At the G0W0 from r²SCAN (with r²SCAN's spin-orbit coupling added) level, BaGaAlO4 in C2 shows a calculated lowest direct G₀W₀ quasiparticle gap including SOC of 6.41 eV and a calculated energy of the minimum direct gap above E_g in G₀W₀ with SO coupling of 0.00 eV.
According to G0W0 from r²SCAN (with r²SCAN's spin-orbit coupling added), Mg2ZnN2 in I4/mmm, tetragonal has a calculated lowest direct G₀W₀ quasiparticle gap including SOC of 1.68 eV and a calculated energy of the minimum direct gap above E_g in G₀W₀ with SO coupling of 0.08 eV.
At the G0W0 from r²SCAN (with r²SCAN's spin-orbit coupling added) level, Ca4Nb2O9 in P-3c1, trigonal shows a calculated lowest direct G₀W₀ quasiparticle gap including SOC of 6.27 eV and a calculated energy of the minimum direct gap above E_g in G₀W₀ with SO coupling of 0.00 eV.
At the G0W0 from r²SCAN (with r²SCAN's spin-orbit coupling added) level, CaSnN2 in Pna21 shows a calculated lowest direct G₀W₀ quasiparticle gap including SOC of 2.68 eV and a calculated energy of the minimum direct gap above E_g in G₀W₀ with SO coupling of 0.00 eV.
According to G0W0 from r²SCAN (with r²SCAN's spin-orbit coupling added), Zr3SnO8 in P-43m has a calculated lowest direct G₀W₀ quasiparticle gap including SOC of 6.12 eV and a calculated energy of the minimum direct gap above E_g in G₀W₀ with SO coupling of 0.05 eV.
According to G0W0 from r²SCAN (with r²SCAN's spin-orbit coupling added), hexagonal lanthanum oxysulfide has a calculated lowest direct G₀W₀ quasiparticle gap including SOC of 5.39 eV and a calculated energy of the minimum direct gap above E_g in G₀W₀ with SO coupling of 0.75 eV.
According to G0W0 from r²SCAN (with r²SCAN's spin-orbit coupling added), pyrite-type magnesium ditelluride has a calculated lowest direct G₀W₀ quasiparticle gap including SOC of 2.10 eV and a calculated energy of the minimum direct gap above E_g in G₀W₀ with SO coupling of 0.00 eV.
At the G0W0 from r²SCAN (with r²SCAN's spin-orbit coupling added) level, ZnIn2SnP4 in I-42m, tetragonal shows a calculated lowest direct G₀W₀ quasiparticle gap including SOC of 1.51 eV and a calculated energy of the minimum direct gap above E_g in G₀W₀ with SO coupling of 0.00 eV.
At the G0W0 from r²SCAN (with r²SCAN's spin-orbit coupling added) level, CuAu-I ordered InGaAs2 in P-4m2 shows a calculated lowest direct G₀W₀ quasiparticle gap including SOC of 0.60 eV and a calculated energy of the minimum direct gap above E_g in G₀W₀ with SO coupling of 0.00 eV.
At the G0W0 from r²SCAN (with r²SCAN's spin-orbit coupling added) level, zinc-blende AlAs in F-43m shows a calculated lowest direct G₀W₀ quasiparticle gap including SOC of 3.16 eV and a calculated energy of the minimum direct gap above E_g in G₀W₀ with SO coupling of 0.81 eV.
At the G0W0 from r²SCAN (with r²SCAN's spin-orbit coupling added) level, Lu2O3 (lutetium oxide) in Ia-3, cubic shows a calculated lowest direct G₀W₀ quasiparticle gap including SOC of 5.70 eV and a calculated energy of the minimum direct gap above E_g in G₀W₀ with SO coupling of 0.00 eV.
According to G0W0 from r²SCAN, PS2 in P21, monoclinic has a calculated lowest direct G₀W₀ quasiparticle gap including SOC of 2.76 eV and a calculated energy of the minimum direct gap above E_g in G₀W₀ with SO coupling of 0.00 eV.
At the G0W0 from r²SCAN level, alpha-B in R-3m shows a calculated lowest direct G₀W₀ quasiparticle gap including SOC of 2.51 eV and a calculated energy of the minimum direct gap above E_g in G₀W₀ with SO coupling of 0.37 eV.
At the G0W0 from r²SCAN (with r²SCAN's spin-orbit coupling added) level, ZnGeAsP in I212121, orthorhombic shows a calculated lowest direct G₀W₀ quasiparticle gap including SOC of 1.63 eV and a calculated energy of the minimum direct gap above E_g in G₀W₀ with SO coupling of 0.00 eV.
At the G0W0 from r²SCAN (with r²SCAN's spin-orbit coupling added) level, BiScO4 in P2/c, monoclinic shows a calculated lowest direct G₀W₀ quasiparticle gap including SOC of 3.04 eV and a calculated energy of the minimum direct gap above E_g in G₀W₀ with SO coupling of 0.06 eV.
According to G0W0 from r²SCAN (with r²SCAN's spin-orbit coupling added), Ba5Sb2O2 in P4/mmm, tetragonal has a calculated lowest direct G₀W₀ quasiparticle gap including SOC of 1.11 eV and a calculated energy of the minimum direct gap above E_g in G₀W₀ with SO coupling of 0.00 eV.
At the G0W0 from r²SCAN (with r²SCAN's spin-orbit coupling added) level, ordered Cd0.5Zn0.5Se0.5S0.5 in R3m, rhombohedral shows a calculated lowest direct G₀W₀ quasiparticle gap including SOC of 1.83 eV and a calculated energy of the minimum direct gap above E_g in G₀W₀ with SO coupling of 0.00 eV.
At the G0W0 from r²SCAN (with r²SCAN's spin-orbit coupling added) level, Ba4Ti3O10 in Fmm2, orthorhombic shows a calculated lowest direct G₀W₀ quasiparticle gap including SOC of 4.44 eV and a calculated energy of the minimum direct gap above E_g in G₀W₀ with SO coupling of 0.28 eV.
According to G0W0 from r²SCAN (with r²SCAN's spin-orbit coupling added), MgAuInSe3 in Cm, monoclinic has a calculated lowest direct G₀W₀ quasiparticle gap including SOC of 0.56 eV and a calculated energy of the minimum direct gap above E_g in G₀W₀ with SO coupling of 0.01 eV.
According to G0W0 from r²SCAN (with r²SCAN's spin-orbit coupling added), InAl2P3 in Cmc21, orthorhombic has a calculated lowest direct G₀W₀ quasiparticle gap including SOC of 2.95 eV and a calculated energy of the minimum direct gap above E_g in G₀W₀ with SO coupling of 0.19 eV.
According to G0W0 from r²SCAN (with r²SCAN's spin-orbit coupling added), natisite-type Na2TiGeO5 has a calculated lowest direct G₀W₀ quasiparticle gap including SOC of 6.56 eV and a calculated energy of the minimum direct gap above E_g in G₀W₀ with SO coupling of 0.18 eV.
At the G0W0 from r²SCAN (with r²SCAN's spin-orbit coupling added) level, CdAl4As4Se in R3m, rhombohedral shows a calculated lowest direct G₀W₀ quasiparticle gap including SOC of 2.54 eV and a calculated energy of the minimum direct gap above E_g in G₀W₀ with SO coupling of 0.01 eV.
At the G0W0 from r²SCAN (with r²SCAN's spin-orbit coupling added) level, Ba5Ta4O15 in P-3m1, trigonal shows a calculated lowest direct G₀W₀ quasiparticle gap including SOC of 5.00 eV and a calculated energy of the minimum direct gap above E_g in G₀W₀ with SO coupling of 0.01 eV.
According to G0W0 from r²SCAN (with r²SCAN's spin-orbit coupling added), Ag2CdGeSe3S in Cm, monoclinic has a calculated lowest direct G₀W₀ quasiparticle gap including SOC of 1.04 eV and a calculated energy of the minimum direct gap above E_g in G₀W₀ with SO coupling of 0.00 eV.